First-principles data

Lu2Ni2Al (Immm) was studied in r2SCAN+SOC (remark: not checked against measurements), where its ballistic conductance per unit area across the (111) plane equals 0.589 ×10¹⁵ S/m² and its orientation-averaged ballistic conductance per unit area equals 0.543 ×10¹⁵ S/m².
CaAu₂ (Imma, No. 74) was studied in LAK (remark: not checked against measurements), where its ballistic conductance per unit area across the (001) plane equals 0.478 ×10¹⁵ S/m², its ballistic conductance per unit area across the (100) plane equals 0.507 ×10¹⁵ S/m², its ballistic conductance per unit area across the (010) plane equals 0.354 ×10¹⁵ S/m², its ballistic conductance per unit area across the (110) plane equals 0.497 ×10¹⁵ S/m², its ballistic conductance per unit area across the (101) plane equals 0.504 ×10¹⁵ S/m² and its ballistic conductance per unit area across the (011) plane equals 0.422 ×10¹⁵ S/m².